Simulation summary

Within r²SCAN+rVV10, Al1 Ga4 N5 (space group R3m) is found to have an electron effective mass m* of 0.20 m0.
Within RPA@r²SCAN, Ca1 Na1 P1 (space group F-43m) is found to have an E_form of -0.96 eV per atom.
Within GW (G0W0@HSE06), Cl4 Cs2 F2 Mn1 (space group I4/mmm) is found to have a calculated band gap Eg of 4.19 eV.
Within HSE12s+SOC, SrYAl4 (space group F-43m) (-1% biaxial strain in the (110) plane) is found to have a mean atomic volume of 21.4 Å^3/atom.
Within DFT-LDA, AgHg2GaTe4 (space group I-42m) (+2.4% biaxial strain in the (001) plane) is found to have a mean atomic volume of 32.0 Å^3/atom.
Within TASK, S1 Se2 Y2 (space group Immm) is found to have an electron effective mass m* of 0.50 m0.
InSb3STe5 (space group Pm) was studied in r²SCAN+D3(BJ), where its ρ equals 6.141 g/cm³, its mean NN distance equals 2.877 Å, its lattice parameter a equals 7.323 Å, its b equals 4.190 Å, its c lattice constant equals 10.42 Å and its conventional unit cell angle β equals 103.3 degrees.
Within TPSSh, Ge1 O5 Sr3 (space group P-43m) (5 GPa) is found to have a calculated minimum vertical band gap of 3.595 eV.
Measurements on MnPt3 (Pm-3m) find an ordered moment of 3.64 μB (Cu3Au type, for Mn). L12 MnPt3 (space group Pm-3m) was studied in WC, where its DOS near EF (about ±0.2 eV) equals 0.815 states/eV per atom, its average band velocity magnitude at EF equals 4.089 10⁵ m/s, its spin polarisation near the Fermi level equals 25.14 % and its maximum local spin moment equals 3.785 Bohr magnetons.
Au1 Ga1 Se2 (space group P42/m) ((110) plane strained biaxially by +2%) was studied in DFT-LDA, where its calculated band gap Eg equals 1.69 eV.
Within PET-MAD-S 1.6 (machine-learned potential), Hg1 Pb2 Sn1 Te4 (space group R3m) is found to have an E_form of -0.35 eV per atom.
Within GW (G0W0@PBE), Al1 Cl2 I1 (space group C2/m) is found to have a calculated band gap Eg of 6.26 eV.
Mo2O2I7Br (space group P1) was studied in r²SCAN+rVV10, where its E_form equals -0.91 eV per atom.
Within r2SCAN meta-GGA, Ag1 Pt1 Ta6 (space group Pm-3) is found to have an E_form of -0.10 eV per atom.
Ge1 Se1 Sn4 Te4 (space group I4mm) was studied in r²SCAN+rVV10, where its mean atomic volume equals 30.0 Å^3/atom.
Cd2 Hg2 Mg1 Se5 (space group Imm2) was studied in GGA-PBEsol, where its bulk elastic modulus equals 51 GPa.
Within HSE06 hybrid DFT, As1 La1 Zn1 (space group P3m1) is found to have a calculated band gap Eg of 0.00 eV.
titanium monosilicide (space group P4/mmm) was studied in GGA-PBEsol, where its lowest optical-branch frequency at the BZ center (negative for an imaginary mode) equals 229.7 1/cm.
Within DFT-LDA, germanium selenide (space group R-3m) is found to have a lowest optical-branch frequency at the BZ center (negative for an imaginary mode) of 70.48 1/cm.
Within r2SCAN meta-GGA, Mg1 N2 Sr1 Zn1 (space group I4mm) is found to have a mean atomic volume of 16.2 Å^3/atom.
Within GGA-PBEsol, Ag1 As1 Ga2 Te2 (space group I-4m2) is found to have a maximum zone-centre vibrational frequency of the computational cell of 243.1 1/cm.
Within HSE06 hybrid DFT, Be1 Cl4 Cu2 (space group I-42m) (8 GPa) is found to have a lowest optical-branch frequency at the BZ center (negative for an imaginary mode) of 59.36 1/cm.
As3 B3 Ga2 Sb2 (space group Imm2) was studied in PET-MAD-S 1.6 (machine-learned potential) (remark: without LO-TO splitting), where its top zone-centre optical mode equals 623 1/cm.
Ag3 Pt1 (space group Pm-3m) (2 GPa) was studied in HSE06 hybrid DFT, where its lowest optical-branch frequency at the BZ center (negative for an imaginary mode) equals 114.8 1/cm.
Within HSE06+D3, C2H6Zn (space group P21/c) (1.5 GPa) is found to have a calculated minimum vertical band gap of 5.698 eV.
Within SG4, H1 K1 Rb2 Te1 (space group P4/mmm) (ε_[100] = +3%, uniaxial) is found to have a strain energy Es of 2.644 meV per atom and a σ_uniaxial (tensile > 0) of 0.864 GPa.
Zr2AlN (space group R3m) was studied in r2SCAN meta-GGA, where its phonon-limited basal-plane resistivity at room temperature equals 22.02 μΩ·cm, its c-axis electron-phonon resistivity at room temperature equals 46.43 μΩ·cm, its λe-ph equals 0.373 and its mean free path le of conduction electrons at room temperature equals 6.519 nm.
Co1 Cu4 Pt1 Sc6 (space group C2/m) was studied in GGA-PBEsol, where its ρ equals 6.584 g/cm³, its mean NN distance equals 2.734 Å, its lattice parameter a equals 9.063 Å, its b equals 6.381 Å, its c lattice constant equals 7.152 Å and its conventional unit cell angle β equals 108.4 degrees.
Br6 Ca1 Cs2 Sr1 (space group Fm-3m) was studied in MS0, where its E_form equals -2.23 eV per atom.
Within rVV10, ZrPt3S8 (space group P-3m1) is found to have a directionally averaged hole effective mass (harmonic mean) of 0.924 m0, a Voigt–Reuss–Hill shear modulus of 24.14 GPa, a Young's modulus E in the Hill approximation of 61.36 GPa, a stiffness matrix element C11 of 135.1 GPa and a stiffness matrix element C12 of 44.79 GPa.
Within MACE-MPA-0 (machine-learned potential), Ag1 Al2 Co4 Cu1 (space group Cmmm) is found to have a θD from elastic constants of 353.9 K.
Within GGA-PBEsol, Nb5In3 (space group Cmmm) is found to have a θD from elastic constants of 320.8 K.